Calculated properties

Task: estimate the r²SCAN+rVV10 result for neutral antisite B on the Fe sublattice (14-fold site) in Fe12B5Si (Immm) (vs. pure elements, 36 atoms/cell) (remark: doubtful: it includes the strain energy of another functional's geometry).
Answer: formation energy 2.42 eV